Compound; Space group; System; Method; Remark; Result
HfZrSe6; -; sheet; PET-MAD-S 1.6 (machine-learned potential); -; ΔHf -1.19 eV/atom
monoclinic ZrSnS4; P2/m, No. 10; sheet, 2-layer stack; PET-OMat-S+D3(BJ) (machine-learned potential); -; cleavage energy 0.38 J m-2
ScIn3Al2N6; P3m1; neutral N vacancy (next to 3 Al and 1 In), 36-atom cell, from the pure elements; DFT-PBE; -; formation enthalpy 3.08 eV
trigonal WTi7N8; P-3m1, No. 164; neutral interstitial O atom, 32-atom supercell; DFT-PBEsol; -; DOS within ~0.4 eV of EF 0.456 states/eV per atom
orthorhombic TiSi; Cmmm, No. 65; (100) surface, 5.5 Å thick film; DFT-PBE; -; DOS within ~0.2 eV of EF 0.953 states/eV per atom
monoclinic IrCoGeSi; P21, No. 4; -; DFT-PBE; doubtful; DOS within ~0.2 eV of EF 0.258 states/eV per atom
tetragonal Hf3CN2; I4/mmm, No. 139; (110) surface, 4.6 Å thick film; PET-OMAD-S (machine-learned potential); -; surface energy γ 1.63 J m-2
In4GaP5; Cm; Zn substituting for In (site 4 of 4), 1 in 12; DFT-r2SCAN; -; "a-axis length 7.084 Å; lattice constant b 4.093 Å; c lattice constant 16.85 Å; average of the 4 shortest interatomic distances from the doping site 2.382 Å; relative change in mean atomic volume -1.903 %"